Computed values

[r2SCAN+rVV10] C₁₆H₁₈N₄Na₂O₁₂V₂ (P-1, No. 2): minimum oxygen–hydrogen bond distance d_min = 0.97 Å, minimum carbon–hydrogen bond distance d_min = 1.08 Å, minimum carbon–nitrogen bond distance d_min = 1.30 Å, minimum carbon–oxygen bond distance d_min = 1.30 Å, closest C–C contact distance = 1.38 Å, minimum vanadium–oxygen bond distance d_min = 1.62 Å
[r²SCAN] YSc₂ZrAs₄ (P2/m, No. 10): minimum scandium–arsenic bond distance d_min = 2.71 Å, minimum zirconium–arsenic bond distance d_min = 2.77 Å, minimum yttrium–arsenic bond distance d_min = 2.83 Å
[r²SCAN] Zr3PdPtAuZn3 (P-6): minimum gold–zinc bond distance d_min = 2.63 Å, minimum palladium–zinc bond distance d_min = 2.65 Å, minimum platinum–zinc bond distance d_min = 2.68 Å, minimum zirconium–platinum bond distance d_min = 2.80 Å
[r²SCAN] Y₂MgPd₃ (P-3m1, No. 164): minimum magnesium–palladium bond distance d_min = 2.80 Å, minimum yttrium–palladium bond distance d_min = 2.88 Å
[r²SCAN] TaNb14Zn (P4/mmm): closest Nb–Nb contact distance = 2.82 Å, minimum tantalum–niobium bond distance d_min = 2.84 Å, minimum niobium–zinc bond distance d_min = 2.88 Å
[r²SCAN] MgTa₂N₃ (P6₃/mcm, No. 193): minimum tantalum–nitrogen bond distance d_min = 2.12 Å, minimum magnesium–nitrogen bond distance d_min = 2.15 Å
[r2SCAN+rVV10] K₂MgUTe₄ (P2/m, No. 10): minimum magnesium–tellurium bond distance d_min = 3.01 Å, minimum uranium–tellurium bond distance d_min = 3.05 Å, minimum potassium–tellurium bond distance d_min = 3.45 Å
[r2SCAN+rVV10] C₁₁H₁₁BrN₂O₂S (P-1, No. 2): minimum carbon–bromine bond distance d_min = 1.87 Å
[r2SCAN+rVV10] RbCrTe2 (P-3m1): minimum chromium–tellurium bond distance d_min = 2.79 Å, minimum rubidium–tellurium bond distance d_min = 3.60 Å
[r2SCAN+rVV10] Rb₂Li₂ZrTe₄ (C222, No. 21): minimum zirconium–tellurium bond distance d_min = 2.73 Å, minimum lithium–tellurium bond distance d_min = 2.80 Å, minimum rubidium–tellurium bond distance d_min = 3.86 Å
[r²SCAN] Zr₅CuZn₄ (P4/mmm, No. 123): minimum zirconium–copper bond distance d_min = 2.84 Å, minimum zirconium–zinc bond distance d_min = 2.87 Å
[r2SCAN+rVV10] LaAuS2 (P21/m): minimum gold–sulfur bond distance d_min = 2.32 Å, minimum lanthanum–sulfur bond distance d_min = 2.88 Å
[r²SCAN] SrScCu₁₀ (Pmmm, No. 47): closest Cu–Cu contact distance = 2.42 Å, minimum scandium–copper bond distance d_min = 2.75 Å, minimum strontium–copper bond distance d_min = 2.98 Å
[r²SCAN] SrMn2PN2 (P21): minimum manganese–nitrogen bond distance d_min = 1.74 Å, minimum manganese–phosphorus bond distance d_min = 2.27 Å, minimum strontium–nitrogen bond distance d_min = 2.63 Å
[r2SCAN+U] Na₂UMoO₆ (P2₁/c, No. 14): minimum molybdenum–oxygen bond distance d_min = 2.00 Å, minimum uranium–oxygen bond distance d_min = 2.03 Å, minimum sodium–oxygen bond distance d_min = 2.38 Å
[r2SCAN+U] Rb₄U₃O₁₀ (Cmmm, No. 65): minimum uranium–oxygen bond distance d_min = 1.95 Å, minimum rubidium–oxygen bond distance d_min = 2.87 Å